{"compound": "low-density a-InGaZnO₄ (ρ = 5.24 g/cm³)", "system": "O atom (bonded to 1 Ga and 3 Zn; 3.41 Å from the defect) at an O vacancy (charge +2; the missing O was bonded to 1 In, 1 Ga and 1 Zn; nearest metals In at 2.3 Å, Zn at 2.4 Å, Ga at 2.8 Å, In at 3.1 Å and Ga at 3.4 Å)", "method": "r²SCAN", "remark": "such values missed their lab check; a learned potential made the glass", "C_Q (e²qQ/h) of ¹⁷O [MHz]": 2.16, "EFG tensor asymmetry": 0.65}